Simulation summary

| formula | space group | case | functional | remark | result |
|---|---|---|---|---|---|
| Al3Sc | Pm-3m | I migration by the interstitial mechanism, at rest I takes a site of Al and pushes that atom out | DFT (r2SCAN) | not checked against measurements; the small cell strains the interstitial, raising its energy; the small cell strains the saddle, raising its energy | migration barrier for diffusion in three dimensions (without zero-point energy) 1.34 eV; migration barrier for diffusion in three dimensions (with zero-point energy) 1.34 eV |
| Rh | Fm3̄m | Oᵢ migration | PBEsol on rescaled r²SCAN geometries | the same calculation in r2SCAN missed its lab check on diffusivities | migration barrier for diffusion in three dimensions (without zero-point energy) 1.58 eV; migration barrier for diffusion in three dimensions (with zero-point energy from r2SCAN) 1.54 eV |
| V | Im3̄m | Cᵢ migration | PBEsol on rescaled r²SCAN geometries | the same calculation in r2SCAN missed its lab check on diffusivities; run without spin, though r2SCAN would give the crystal moments | migration barrier for diffusion in three dimensions (without zero-point energy) 1.15 eV; migration barrier for diffusion in three dimensions (with zero-point energy from r2SCAN) 1.11 eV |
| tantalum carbide TaC | Fm3̄m | Fᵢ migration, in its equilibrium configuration F kicks out a host C atom and occupies its site | DFT (r2SCAN) | not checked against measurements | migration barrier for diffusion in three dimensions (without zero-point energy) 1.22 eV; migration barrier for diffusion in three dimensions (with zero-point energy) 1.23 eV |
| Ta | Im3̄m | Hᵢ migration | DFT (r2SCAN) | this method missed its lab check on activation energies | migration barrier for diffusion in three dimensions (without zero-point energy) 0.19 eV; migration barrier for diffusion in three dimensions (with zero-point energy) 0.15 eV |
| titanium nitride TiN | Fm3̄m | Arᵢ migration, in its equilibrium configuration Ar kicks out a host N atom and occupies its site | PBEsol on rescaled r²SCAN geometries | not checked against measurements; the small cell strains the interstitial, raising its energy; the small cell strains the saddle, raising its energy | migration barrier for diffusion in three dimensions (without zero-point energy) 1.77 eV; migration barrier for diffusion in three dimensions (with zero-point energy from r2SCAN) 1.77 eV |
| Ni₃Al intermetallic | Pm3̄m | Oᵢ migration | DFT (r2SCAN) | not checked against measurements; run without spin, though r2SCAN would give the crystal moments | migration barrier for diffusion in three dimensions (without zero-point energy) 0.87 eV; migration barrier for diffusion in three dimensions (with zero-point energy) 0.86 eV |
| TaN | P-62m | O migration by the interstitial mechanism, on the way O takes a site of N and pushes that atom out | PBEsol on rescaled r²SCAN geometries | not checked against measurements; a lower path may have been missed | migration barrier for diffusion in three dimensions (without zero-point energy) 4.78 eV; migration barrier for diffusion in three dimensions (with zero-point energy from r2SCAN) 4.73 eV |
| Ru₂Al₃ intermetallic | I4/mmm | Fᵢ migration | RPBE on rescaled r²SCAN geometries | not checked against measurements; the barrier differs much at the rougher settings that chose the path | migration barrier for diffusion in three dimensions (without zero-point energy) 2.06 eV; migration barrier for diffusion in three dimensions (with zero-point energy from r2SCAN) 2.07 eV |
| Ni3Si | Pm-3m | F migration by the interstitial mechanism | PBEsol on rescaled r²SCAN geometries | not checked against measurements | migration barrier for diffusion in three dimensions (without zero-point energy) 0.94 eV; migration barrier for diffusion in three dimensions (with zero-point energy from r2SCAN) 0.91 eV |
| Cu | Fm3̄m | Arᵢ migration, in its equilibrium configuration Ar kicks out a host Cu atom and occupies its site | DFT (r2SCAN) | not checked against measurements; the small cell strains the interstitial, raising its energy; the small cell strains the saddle, raising its energy; reaching this path from the most stable site may cost more | migration barrier for diffusion in three dimensions (without zero-point energy) 0.43 eV; migration barrier for diffusion in three dimensions (with zero-point energy) 0.44 eV |
| Ru | P6₃/mmc | Cᵢ migration | RPBE on rescaled r²SCAN geometries | the same calculation in r2SCAN missed its lab check on diffusivities | migration barrier for diffusion in three dimensions (without zero-point energy) 1.51 eV; migration barrier for diffusion in three dimensions (with zero-point energy from r2SCAN) 1.50 eV |
| Pt | Fm3̄m | Oᵢ migration | RPBE on rescaled r²SCAN geometries | the same calculation in r2SCAN missed its lab check on diffusivities; run without spin, though r2SCAN would give the crystal moments | migration barrier for diffusion in three dimensions (without zero-point energy) 1.45 eV; migration barrier for diffusion in three dimensions (with zero-point energy from r2SCAN) 1.42 eV |
| PtAl₂ intermetallic | Fm3̄m | Oᵢ migration | PBEsol on rescaled r²SCAN geometries | not checked against measurements; a lower, broken-up form of the interstitial isn't counted | migration barrier for diffusion in three dimensions (without zero-point energy) 0.15 eV; migration barrier for diffusion in three dimensions (with zero-point energy from r2SCAN) 0.13 eV |
| TiAl3 | I4/mmm | N migration by the interstitial mechanism | PBEsol on rescaled r²SCAN geometries | not checked against measurements | migration barrier for diffusion in three dimensions (without zero-point energy) 1.84 eV; migration barrier for diffusion in three dimensions (with zero-point energy from r2SCAN) 1.82 eV |
| tungsten carbide WC | P6̄m2 | Hᵢ migration | PBEsol on rescaled r²SCAN geometries | not checked against measurements | migration barrier for diffusion in three dimensions (without zero-point energy) 1.40 eV; migration barrier for diffusion in three dimensions (with zero-point energy from r2SCAN) 1.42 eV |
| Ir | Fm3̄m | Brᵢ migration | r²SCAN+rVV10 on rescaled r²SCAN geometries | not checked against measurements; the small cell strains the interstitial, raising its energy; the small cell strains the saddle, raising its energy | migration barrier for diffusion in three dimensions (without zero-point energy) 1.37 eV; migration barrier for diffusion in three dimensions (with zero-point energy from r2SCAN) 1.35 eV |
| Al | Fm-3m | H migration by the interstitial mechanism | PBEsol on rescaled r²SCAN geometries | the same calculation in r2SCAN missed its lab check on activation energies | migration barrier for diffusion in three dimensions (without zero-point energy) 0.19 eV; migration barrier for diffusion in three dimensions (with zero-point energy from r2SCAN) 0.15 eV |
| Hf | P6₃/mmc | Hᵢ migration | r²SCAN+rVV10 on rescaled r²SCAN geometries | the same calculation in r2SCAN missed its lab check on activation energies | migration barrier for diffusion in three dimensions (without zero-point energy) 0.51 eV; migration barrier for diffusion in three dimensions (with zero-point energy from r2SCAN) 0.47 eV |
| Pd | Fm3̄m | Clᵢ migration | DFT (r2SCAN) | not checked against measurements; run without spin, though r2SCAN would give the crystal moments | migration barrier for diffusion in three dimensions (without zero-point energy) 0.37 eV; migration barrier for diffusion in three dimensions (with zero-point energy) 0.36 eV |
| Ta2AlC | P63/mmc | H migration by the interstitial mechanism | DFT (r2SCAN) | not checked against measurements | migration barrier for diffusion in three dimensions (without zero-point energy) 2.59 eV; migration barrier for diffusion in three dimensions (with zero-point energy) 2.70 eV |
| vanadium carbide VC | Fm3̄m | Hᵢ migration | r²SCAN+rVV10 on rescaled r²SCAN geometries | not checked against measurements; run without spin, though r2SCAN would give the crystal moments | migration barrier for diffusion in three dimensions (without zero-point energy) 0.39 eV; migration barrier for diffusion in three dimensions (with zero-point energy from r2SCAN) 0.27 eV |
| Ti | P6₃/mmc | Hᵢ migration | PBEsol on rescaled r²SCAN geometries | the same calculation in r2SCAN missed its lab check on activation energies | migration barrier for diffusion in three dimensions (without zero-point energy) 0.55 eV; migration barrier for diffusion in three dimensions (with zero-point energy from r2SCAN) 0.57 eV |
| titanium silicide TiSi | Pnma | Fᵢ migration | DFT (r2SCAN) | not checked against measurements | migration barrier for diffusion in three dimensions (without zero-point energy) 1.55 eV; migration barrier for diffusion in three dimensions (with zero-point energy) 1.54 eV |
| molybdenum nitride MoN | Pnma | Hᵢ migration | PBEsol on rescaled r²SCAN geometries | not checked against measurements | migration barrier for diffusion in three dimensions (without zero-point energy) 1.18 eV; migration barrier for diffusion in three dimensions (with zero-point energy from r2SCAN) 1.17 eV |
| tantalum silicide TaSi₂ | P6₂22 | Fᵢ migration | PBEsol on rescaled r²SCAN geometries | not checked against measurements | migration barrier for diffusion in three dimensions (without zero-point energy) 0.50 eV; migration barrier for diffusion in three dimensions (with zero-point energy from r2SCAN) 0.47 eV |
| Re | P6₃/mmc | Hᵢ migration | RPBE on rescaled r²SCAN geometries | the same calculation in r2SCAN missed its lab check on activation energies | migration barrier for diffusion in three dimensions (without zero-point energy) 0.69 eV; migration barrier for diffusion in three dimensions (with zero-point energy from r2SCAN) 0.76 eV |
| CoAl intermetallic | Pm3̄m | Sᵢ migration | DFT (r2SCAN) | not checked against measurements; run without spin, though r2SCAN would give the crystal moments; the small cell strains the interstitial, raising its energy; the small cell strains the saddle, raising its energy | migration barrier for diffusion in three dimensions (without zero-point energy) 0.58 eV; migration barrier for diffusion in three dimensions (with zero-point energy) 0.56 eV |
| Ag | Fm3̄m | Oᵢ migration | RPBE on rescaled r²SCAN geometries | the same calculation in r2SCAN missed its lab check on diffusivities | migration barrier for diffusion in three dimensions (without zero-point energy) 0.41 eV; migration barrier for diffusion in three dimensions (with zero-point energy from r2SCAN) 0.40 eV |
| OsAl intermetallic | Pm3̄m | Cᵢ migration | DFT (r2SCAN) | not checked against measurements | migration barrier for diffusion in three dimensions (without zero-point energy) 1.80 eV; migration barrier for diffusion in three dimensions (with zero-point energy) 1.77 eV |
| ruthenium silicide RuSi | Pm3̄m | Hᵢ migration | r²SCAN+rVV10 on rescaled r²SCAN geometries | not checked against measurements | migration barrier for diffusion in three dimensions (without zero-point energy) 0.17 eV; migration barrier for diffusion in three dimensions (with zero-point energy from r2SCAN) 0.11 eV |